We ran PBE0-D3(BJ)/SMD//B3LYP-D4 on the aqueous cleavage of the Si-O bond of Si(OSiH3)(OH)2-OSiH3 (a cluster model of SiO2) by water (helped by acetic acid) (3 further explicit waters, etchant at 1 mol/L, associative path) (remark: this method missed its lab check) and found that its Gibbs energy of the reactant complex relative to the separated reactants (25 °C) is 8.8 kJ/mol, its Gibbs energy of the first transition state relative to the separated reactants (Si-O forms, 25 °C) is 62.5 kJ/mol, its Gibbs energy of the first intermediate relative to the separated reactants (adduct, 25 °C) is 54.1 kJ/mol, its Gibbs energy of the second intermediate relative to the separated reactants (adduct, 25 °C) is 74.4 kJ/mol, its Gibbs energy of the third intermediate relative to the separated reactants (adduct, 25 °C) is 74.2 kJ/mol and its Gibbs energy of the product complex relative to the separated reactants (25 °C) is 26.5 kJ/mol.
We ran PBE0-D3(BJ)/SMD//B3LYP-D4 on the aqueous cleavage of the Ge-Ge bond of GeH2(GeH3)-GeH3 (a cluster model of germanium) by water (helped by ethylenediamine) (3 further explicit waters, etchant at 1 mol/L, direct path with no adduct) (remark: this method missed its lab check) and found that its Gibbs energy of the reactant complex relative to the separated reactants (25 °C) is 20.7 kJ/mol, its Gibbs energy of the intermediate relative to the separated reactants (with the bond broken and a new group on the center, 25 °C) is 100.2 kJ/mol, its Gibbs energy of the second transition state relative to the separated reactants (H transfer, 25 °C) is 120.0 kJ/mol and its Gibbs energy of the product complex relative to the separated reactants (25 °C) is 49.4 kJ/mol.
We ran LC-ωPBE-D3(BJ)/SMD//B3LYP-D4 on Ge-O bond breaking by acid hydrolysis (H₃O⁺, aqueous) in the GeCl₂(OH)-OGeH₃ cluster model of GeO₂ (3 further explicit waters, etchant at 1 mol/L, associative path) (remark: this method missed its lab check) and found that its Gibbs energy of the reactant complex relative to the separated reactants (25 °C) is 32.0 kJ/mol, its Gibbs energy of the first transition state relative to the separated reactants (Ge-O forms, 25 °C) is 56.1 kJ/mol, its Gibbs energy of the first intermediate relative to the separated reactants (adduct, 25 °C) is 56.2 kJ/mol, its Gibbs energy of the second intermediate relative to the separated reactants (adduct, 25 °C) is 49.9 kJ/mol, its Gibbs energy of the third intermediate relative to the separated reactants (adduct, 25 °C) is 46.0 kJ/mol and its Gibbs energy of the fourth transition state relative to the separated reactants (Ge-O breaks, 25 °C) is 62.5 kJ/mol.
We ran PBE0-D3(BJ)/SMD//B3LYP-D4 on Zr–N bond cleavage in ZrF₃-NHZr(OH)₃ (a cluster model of an oxidized zirconium nitride surface) by HCl in aqueous solution (3 further explicit waters, etchant at 1 mol/L, its parts already together, a path on which the metal first binds the new group) (remark: this method missed its lab check; includes the metal's uptake of water; the metal may hold too few waters; forms with a further bridge, which can be much lower, were left out) and found that its Gibbs energy of the reactant complex relative to the separated reactants (25 °C) is -154.2 kJ/mol, its Gibbs energy of the first transition state relative to the separated reactants (Zr-Cl forms, 25 °C) is -124.2 kJ/mol, its Gibbs energy of the intermediate relative to the separated reactants (with the bond whole and a new group other than water on the metal, 25 °C) is -169.0 kJ/mol, its Gibbs energy of the second transition state relative to the separated reactants (Zr-N breaks, 25 °C) is -111.0 kJ/mol and its Gibbs energy of the product complex relative to the separated reactants (25 °C) is -215.5 kJ/mol.
We ran r2SCAN-D4/SMD//B3LYP-D4 on aqueous Si-O scission with OH⁻ as the etching species (Si(OSiH₃)F₂-OSiH₃ cluster for SiO₂) (3 further explicit waters, etchant at 1 mol/L, associative path) (remark: this method missed its lab check) and found that its Gibbs energy of the reactant complex relative to the separated reactants (25 °C) is 30.0 kJ/mol, its Gibbs energy of the first transition state relative to the separated reactants (Si-O forms and H transfer, 25 °C) is 28.7 kJ/mol, its Gibbs energy of the intermediate relative to the separated reactants (adduct, 25 °C) is -53.6 kJ/mol, its Gibbs energy of the second transition state relative to the separated reactants (Si-O breaks, 25 °C) is 3.3 kJ/mol and its Gibbs energy of the product complex relative to the separated reactants (25 °C) is -42.3 kJ/mol.
We ran ωB97M-V/C-PCM//B3LYP-D4 on the splitting of the germanium–hydrogen bond of GeH(SiH₃)₂–H (a cluster mimicking SiGe) by the OH⁻ anion in water (3 further explicit waters, etchant at 1 mol/L, direct path with no adduct) (remark: this method missed its lab check) and found that its Gibbs energy of the reactant complex relative to the separated reactants (25 °C) is 43.4 kJ/mol, its Gibbs energy of the transition state relative to the separated reactants (Ge-O forms, Ge-H breaks and H transfer, 25 °C) is 128.1 kJ/mol and its Gibbs energy of the product complex relative to the separated reactants (25 °C) is 23.0 kJ/mol.
We ran LC-ωPBE-D3(BJ)/SMD//B3LYP-D4 on Si–Si bond oxidation in SiH₂(OH)-SiF₃ (Si cluster model) by aqueous HO₂⁻ (3 further explicit waters, etchant at 1 mol/L, multistep oxidation) (remark: this method missed its lab check) and found that its Gibbs energy of the reactant complex relative to the separated reactants (25 °C) is -19.5 kJ/mol, its Gibbs energy of the first transition state relative to the separated reactants (Si-O forms and 3 H transfers, 25 °C) is -8.5 kJ/mol, its Gibbs energy of the intermediate relative to the separated reactants (with the bond whole, 25 °C) is -58.4 kJ/mol, its Gibbs energy of the second transition state relative to the separated reactants (Si-O forms, Si-Si breaks, O-O breaks and 3 H transfers, 25 °C) is -3.2 kJ/mol and its Gibbs energy of the product complex relative to the separated reactants (25 °C) is -636.8 kJ/mol.
We ran r2SCAN-D4/SMD//B3LYP-D4 on aq. HO₂⁻ oxidation of Ge(SiH₃)(OH)₂-SiH₃ (Ge-Si bond, cluster model for SiGe) (3 further explicit waters, etchant at 1 mol/L, multistep oxidation) (remark: this method missed its lab check) and found that its Gibbs energy of the reactant complex relative to the separated reactants (25 °C) is 14.8 kJ/mol, its Gibbs energy of the first intermediate relative to the separated reactants (adduct, 25 °C) is 4.2 kJ/mol, its Gibbs energy of the second transition state relative to the separated reactants (Si-O forms and Ge-O breaks, 25 °C) is 20.7 kJ/mol, its Gibbs energy of the second intermediate relative to the separated reactants (with the bond whole, 25 °C) is -0.6 kJ/mol, its Gibbs energy of the third transition state relative to the separated reactants (Ge-Si breaks, 25 °C) is 6.6 kJ/mol and its Gibbs energy of the third intermediate relative to the separated reactants (with the bond broken and nothing in its place, 25 °C) is -11.3 kJ/mol.